At the RPBE//rev-vdW-DF2 level, the reaction Rh(acac)3(g) + 9/2 N2H4(g) → Rh(s) + 9 HCN(g) + 6 CO(g) + 15 H2(g) (acac: acetylacetonate) (remark: this method missed its lab check, putting depositions too far uphill) shows a reaction energy without zero-point or thermal corrections of 16.41 eV, a Δ_rG at 200 °C, p_i = 1 bar for every gas of -4.52 eV, a Δ_rG at 300 °C, p_i = 1 bar for every gas of -7.99 eV and a Δ_rG at 400 °C, p_i = 1 bar for every gas of -11.49 eV.
At the r2SCAN+rVV10//rev-vdW-DF2 level, Ru(s) formation from RuO4(g) and 4 CH3CH2OH(g) with 4 CH3CHO(g) and 4 H2O(g) as by-products (remark: this method missed its lab check, putting depositions too far uphill) shows a reaction energy without zero-point or thermal corrections of -3.07 eV, a Δ_rG at 200 °C, p_i = 1 bar for every gas of -5.75 eV, a Δ_rG at 300 °C, p_i = 1 bar for every gas of -6.23 eV and a Δ_rG at 400 °C, p_i = 1 bar for every gas of -6.72 eV.
At the r2SCAN+rVV10//rev-vdW-DF2 level, the reaction 2 MoOF4(g) + 3 H2(g) → Mo(s) + MoO2F2(g) + 6 HF(g) (remark: this method missed its lab check, putting depositions too far uphill) shows a reaction energy without zero-point or thermal corrections of 2.26 eV, a Δ_rG at 200 °C, p_i = 1 bar for every gas of 1.09 eV, a Δ_rG at 300 °C, p_i = 1 bar for every gas of 0.77 eV and a Δ_rG at 400 °C, p_i = 1 bar for every gas of 0.46 eV.